Simulation summary

InSnF5 (space group Immm), -0.75% biaxial strain in the (001) plane / BEEF-vdW / total energy per atom referenced to zero strain: 0.998 meV/atom / average in-plane stress (tensile positive): -0.644 GPa
ordered LiZnAs₀.₅P₀.₅ (space group Cm), +1.2% uniaxial strain along [100] / PBEsol / total energy per atom referenced to zero strain: 0.737 meV/atom / uniaxial normal stress (compression negative): 1.267 GPa
NaBiHf2O6 (space group R3), +3% uniaxial strain along [11-20], other dimensions held / r²SCAN (remark: doubtful: two programs disagree under PBEsol) / total energy per atom referenced to zero strain: 8.455 meV/atom
rock-salt indium nitride, -2.4% biaxial strain in the (110) plane / GFN1-xTB (tight binding) / total energy per atom referenced to zero strain: 12.44 meV/atom / average in-plane stress (tensile positive): -6.241 GPa
ordered AlP₀.₅As₀.₂₅Sb₀.₂₅ (space group Amm2), +1.5% biaxial strain in the (001) plane / N12 / total energy per atom referenced to zero strain: 3.529 meV/atom / average in-plane stress (tensile positive): 1.704 GPa
ZrSn2S4Se2 (space group Cm), +1.5% biaxial strain in the (010) plane / LDA / total energy per atom referenced to zero strain: 2.377 meV/atom / average in-plane stress (tensile positive): 1.068 GPa
Pt2SeS (space group Fmmm), -2.25% uniaxial strain along [100] / rev-vdW-DF2 / total energy per atom referenced to zero strain: 3.755 meV/atom / uniaxial normal stress (compression negative): -2.649 GPa
Cd₃PbSe₂S₂ (space group C2), +4.5% shear strain between [001] and [010] / SevenNet-l3i5 (machine-learned potential) / total energy per atom referenced to zero strain: 1.673 meV/atom / tangential stress: 0.400 GPa
rock-salt cadmium sulfide (space group Fm3̄m), -0.5% uniaxial strain along [110] / r²SCAN / total energy per atom referenced to zero strain: 0.203 meV/atom / uniaxial normal stress (compression negative): -0.501 GPa
dolomite-type BaB₂SnO₆, -1% biaxial strain in the (0001) plane / PBEsol / total energy per atom referenced to zero strain: 1.486 meV/atom / average in-plane stress (tensile positive): -1.841 GPa
α-PtTi, +4.5% uniaxial strain along [001] / PET-OMat-S (machine-learned potential) / total energy per atom referenced to zero strain: 20.86 meV/atom / uniaxial normal stress (compression negative): 9.233 GPa
CeScSi (space group I4/mmm), -1% biaxial strain in the (001) plane / HSE06 (remark: doubtful) / total energy per atom referenced to zero strain: 2.566 meV/atom / average in-plane stress (tensile positive): -1.657 GPa
SrHgSi (space group P63/mmc), +2.4% uniaxial strain along [0001], other dimensions held / r²SCAN / total energy per atom referenced to zero strain: 3.197 meV/atom / uniaxial normal stress (compression negative): 1.610 GPa
GeSi3 (space group I-42d), +3% uniaxial strain along [100], other dimensions held / Tersoff (force field) / total energy per atom referenced to zero strain: 7.996 meV/atom / uniaxial normal stress (compression negative): 4.080 GPa
Zn₃BeS₄ (space group P4̄3m), +1.6% uniaxial strain along [001], other dimensions held / PBEsol / total energy per atom referenced to zero strain: 1.463 meV/atom / uniaxial normal stress (compression negative): 1.855 GPa
ordered Mg₀.₅Cd₀.₅Se₀.₅S₀.₅ (space group Pmm2), -0.75% biaxial strain in the (001) plane / PBEsol / total energy per atom referenced to zero strain: 1.118 meV/atom / average in-plane stress (tensile positive): -1.074 GPa